DFT results

a rearranged form of bare β-Ga2O3(010), after adsorbing 15.3 HCl per nm², 1.37 nm² cell
functional: r2SCAN+rVV10
remark: a rebuilt layer, which a real surface needn't reach
mean Bader charge before the modification (lifted surface Ga bonded to 2 Cl of the added atoms): 1.97 e
mean length of the intact back bonds to O before the modification (lifted surface Ga bonded to 2 Cl of the added atoms): 1.905 Å

hydroxylated wurtzite ZnO(0001) (5.6 bridging OH/nm²), surface Zn atom (bonded to 3 O; 1.5 Å below the adsorbate-free surface's top heavy atom) beside reacted AlMe3 (split into C2H6Al (on O) and CH3 (on Zn)), coverage 0.92 per nm²
functional: HSE06 ΔSCF on r2SCAN+rVV10 geometries
remark: its lab check passed, but had no case like this; the slab has an unscreened polarization field; the slab's own field lowers the top's lines by roughly 0.2 eV against the substrate's; its calibration, in a metal, may not carry over; other products may be lower
core-level Zn 2p3/2 binding energy (from the vacuum level of the adsorbate-free surface, calibrated to one measured line): 1024.74 eV

α-AlF3(01-12) at its fivefold site, ligand transfer F* + AlCl(CH3)2 → Cl* + AlF(CH3)2, which hands Cl to a top Al atom (originally bonded to 5 F; already with 1 Cl in place of as many F), 1.92 nm² cell
functional: RPBE//r2SCAN+rVV10
remark: not checked against measurements; other bonds change too
adsorption energy before reaction (negative if bound): -0.46 eV

bulk AlSb (F-43m) in which Zn substitutes for 6.25% of the Al (N_Zn = 1.1×10²¹ cm⁻³), periodic array of neutral dopants, at the undoped r2SCAN+rVV10 lattice, no spin-orbit coupling
functional: LAK on r2SCAN geometries
remark: not checked against measurements
Fermi level below the valence band edge (undoped host with as many holes in rigid bands): 0.281 eV
density of states at the Fermi level (undoped host with as many holes in rigid bands): 6.1e+21 per eV per cm³

GaP in No. 216, Ga recoil, bonded to 4 P, 144-atom cell at 0 K, kicked along [-1 -0.72 0.65], 11° from pointing at a bonded neighbour, on a line that passes 0.5 Å from the P atom 2.3 Å ahead
functional: r2SCAN molecular dynamics
farthest excursion of the struck atom (after a recoil of 6.91 eV): 1.33 Å
farthest excursion of the struck atom (after a recoil of 8.29 eV): 1.31 Å
farthest excursion of the struck atom (after a recoil of 9.95 eV): 1.57 Å
farthest excursion of the struck atom (after a recoil of 11.9 eV): 2.00 Å
farthest excursion of the struck atom (after a recoil of 14.3 eV): 2.48 Å
farthest excursion of the struck atom (after a recoil of 15.7 eV): 2.62 Å

Ge DB with Ge_2O backbonding near the HfO$_{2}$/Ge(001) interface, 0.4 Å into the Ge from interface 2, the lower (001) face of Ge against HfO2, total charge 0, reaction: Ge• + H2O → Ge-OH + H
functional: HSE06
remark: one path at one site in one model; the released atom ends up bonded, not free; may include a change elsewhere in the stack; more than one step, with one saddle converged; not checked against measurements
energy of the transition state relative to the neutral dangling bond alone and H2O in the gas: 0.90 eV

amorphous indium-zinc oxide (1:5 In:Zn), Zn atom (bonded to 4 O; 3.22 Å from the defect) at an O vacancy holding one H (charge -1; as H on metal; the missing O was bonded to 1 In and 3 Zn; nearest metals Zn at 1.8 Å, Zn at 2.0 Å, Zn at 2.2 Å, In at 2.7 Å and Zn at 3.0 Å)
functional: HSE06 on r2SCAN geometries
remark: such values missed their lab check; a learned potential made the glass; it may ionize in a larger cell; metals trap two of the electrons, and in HSE06 such forms are almost never as stable as charge +1; includes a lasting rearrangement of the glass
quadrupole coupling C_Q of ⁶⁷Zn: 18.7 MHz

RhF$_{6}$* → RhF$_{5}$* + F* step on RhSi(011) with Si termination, MnP prototype, axes b < a < c, and 20.2 Rh per nm² preadsorbed, 1.58 nm² cell
functional: RPBE//rev-vdW-DF2
remark: an adsorbed state may be short-lived
activation barrier from the adsorbed reactant: 0.36 eV

an In vacancy near the interface of Al2O3 on cation-terminated In0.5Ga0.5As(001), 9.3 Å into the In0.5Ga0.5As from interface 2, the lower cation-terminated (001) face of In0.5Ga0.5As against Al2O3, at a site bonded to 4 As
functional: HSE06
remark: one site in one model; one charge is only metastable; the defect moves or rebonds away from this site; not converged with the cell's size; this method missed its lab check; includes rebonding
vertical level above valence band of In0.5Ga0.5As (charge 0 to +1): 0.23 eV
relaxation energy after the vertical transition (charge 0 to +1): 0.46 eV
mass-weighted displacement ΔQ between the charge states (+1/0): 8.4 amu^½ Å

AlCl adlayer on Al-terminated NiAl(100), 1.0 nm² cell
functional: r2SCAN+rVV10//rev-vdW-DF2
remark: not checked against measurements
mean adsorption energy per adsorbate (negative if bound) (8.0 per nm²): -2.67 eV
mean adsorption energy per adsorbate (negative if bound) (9.0 per nm²): -2.59 eV
mean adsorption energy per adsorbate (negative if bound) (10.0 per nm²): -2.43 eV

bare 4H-SiC(11-20), C atom (in C4H12NSi; bonded to 3 H and Si; one of 2 alike) of reacted SiMe3(NMe2) (split into C4H12NSi (on C and Si) and CH3 (on Si)), coverage 0.93 per nm²
functional: HSE06 ΔSCF on r2SCAN+rVV10 geometries
remark: its lab check passed, but had no case like this; other products may be lower
core-level C 1s binding energy (from the vacuum level of the adsorbate-free surface, calibrated to one measured line): 290.07 eV
core-level C 1s binding-energy shift (relative to the substrate's own line): 2.18 eV

the gas-phase ligand exchange SiH2I2 + SiH(CH3)3 → SiH3I + SiI(CH3)3
functional: ωB97X-D3(BJ)
reaction entropy at 298 K and 1 bar: -4.8 J/(mol K)
zero-point contribution to the reaction enthalpy: -0.9 kJ/mol

reaction of the GeO$_{2}$ model cluster Ge(OH)$_{3}$-OGe(OH)$_{3}$ with HF$_{2}$⁻ and NH$_{4}$⁺ in water that breaks the Ge–O bond, 3 further explicit waters, etchant at 1 mol/L, its parts already together, associative path
functional: r2SCAN-D4/SMD//B3LYP-D4
remark: this method missed its lab check
Gibbs energy barrier at 25 °C (largest rise from the reactants or any minimum reached first): 22.6 kJ/mol
log10 of the Eyring rate per bond in s⁻¹ (25 °C, 1 mol/L of preassociated etchant): 8.8

Ag in No. 225, in shear on (001) along [110], other stresses relaxed
functional: PBEsol
remark: past the first instability in r2SCAN
true shear stress (at 14% shear strain): 5.09 GPa
true shear stress (at 17.5% shear strain): 5.47 GPa
true shear stress (at 21% shear strain): 5.55 GPa
true shear stress (at 24.5% shear strain): 5.43 GPa
true shear stress (at 28% shear strain): 5.18 GPa

hexagonal La2O3 in P-3m1, Al on La's site next to N on O's site, in its lowest form at each charge
functional: DD-r2SCAN
remark: the supercell may bias an open shell's anisotropy; not checked against measurements
lowest principal value of the elastic dipole (positive if it expands the crystal) (charge +2, Fermi level at the valence band top): -10.9 eV
middle principal value of the elastic dipole (positive if it expands the crystal) (charge +2, Fermi level at the valence band top): -1.9 eV
highest principal value of the elastic dipole (positive if it expands the crystal) (charge +2, Fermi level at the valence band top): 3.4 eV

Si2H6 adsorbed on Ru/Si-terminated CsCl-type RuSi(110) precovered with 13.4 O per nm², 0.97 nm² cell
functional: r2SCAN+rVV10//rev-vdW-DF2
remark: the same calculation in rev-vdW-DF2 missed its lab check on clean surfaces; the surface itself rearranges; it may split as it lands; an adsorbate has partly split; the layer has a lower arrangement that the search missed; may include a further rebuilding of the surface; it binds differently on the clean surface
change in adsorption energy from the clean surface (positive if weaker): 2.72 eV